Simulation summary

HSE gives missing O atom near the interface of amorphous Y2O3 with amorphous SiO2 (site in the amorphous SiO2 film, 0.2 Å off interface 1, bonds to 2 silicon and 1 yttrium) (remark: one site in one model; a metastable level; this method missed its lab check) a vertical level above valence band of amorphous Y2O3 (charge +1 to 0) of 2.56 eV, a relaxation energy after the vertical transition (charge +1 to 0) of 1.96 eV and a mass-weighted displacement ΔQ between the charge states (+1/0) of 2.9 amu^½ Å.